Sc7Pd2TeSe (space group Imm2)
functional: r²SCAN
NN Sc–Pd separation: 2.66 Å
NN Sc–Se separation: 2.83 Å
NN Sc–Te separation: 2.90 Å

CePdGeH (space group P4/nmm)
functional: r²SCAN
atomic volume: 16.7 A^3/atom

Nb2Co2In (space group P4/mbm)
functional: r²SCAN
net spin moment: 0.00 μB per atom

Na3Cr2MoO6 (space group C2/m)
functional: r²SCAN+U
E_above_hull: 5 meV atom⁻¹
ρ_calc: 4.73 g/cm3

BaCu2(AsO4)2 (space group P21/c)
functional: r²SCAN
maximum spin moment within an atomic sphere: 0.69 μ_B
energy of the lowest competing magnetic order relative to the lowest altermagnetic order: -5.9 meV per magnetic atom

GdRuO4 (space group C2/c)
functional: r²SCAN
elastic stiffness constant C11: 302 GPa
elastic stiffness constant C12: 83.7 GPa
elastic stiffness constant C13: 128 GPa
elastic stiffness constant C22: 220 GPa
elastic stiffness constant C23: 123 GPa
elastic stiffness constant C33: 319 GPa

CuZrI6 (space group C2)
functional: r²SCAN+U+rVV10
NN Cu–I separation: 2.57 Å
NN Zr–I separation: 2.75 Å

AgAs15 (space group P-1)
functional: r²SCAN+rVV10
E_above_hull: 24 meV atom⁻¹
atomization energy per atom: 3.04 eV atom⁻¹
ρ_calc: 5.28 g/cm3

As2TeSe2 (space group C2/m)
functional: GW (G0W0 from r²SCAN)
calculated min. direct gap: 1.15 eV
quasiparticle renormalization factor Z at the VBM: 0.76
QP weight at the CBM: 0.77
calculated SOC-corrected band gap: 0.97 eV
calculated SOC-corrected minimum direct gap: 1.10 eV
lab value: As2TeSe2 (amorphous): optical gap 1.0 eV (298 K, glass; edge at 15% transmission, 0.178 cm thick (absorption about 8 cm-1), optical transmission)

Sr3Al2Sn2 (space group Immm)
functional: r²SCAN
elastic stiffness constant C11: 98.1 GPa
elastic stiffness constant C12: 15.8 GPa
elastic stiffness constant C13: 20.6 GPa
elastic stiffness constant C22: 65.9 GPa
elastic stiffness constant C23: 18.8 GPa
elastic stiffness constant C33: 83.8 GPa

Sc8PtZn2 (space group C2/m)
functional: r²SCAN
remark: metallic, and in good metals electrons carry most of the heat
K/G: 2.83
compressional wave velocity: 4.68 km/s
transverse sound velocity: 2.30 km/s
Debye-averaged speed of sound: 2.58 km/s
Debye temperature: 278 K
κ_L,min: 0.67 W m⁻¹ K⁻¹

La2Pd3ZnSn4 (space group P-4m2)
functional: r²SCAN
electric field gradient V_zz at La: 5.45 ×10²¹ V/m²
EFG asymmetry (La): 0.53
size of the La NMR quadrupolar coupling C_Q: 27.1 MHz
highest nuclear quadrupole resonance frequency of lanthanum: 5.64 MHz
electric field gradient V_zz at Zn: -2.60 ×10²¹ V/m²
EFG asymmetry (Zn): 0.00